Calculated properties

[r²SCAN-D4//ωB97X-D3(BJ)] gas-phase ion-pair formation e⁻ + TaCpCl4 → TaCl4⁺ + Cp⁻ + e⁻ (remark: not checked against measurements): thermochemical threshold at 0 K = 8.07 eV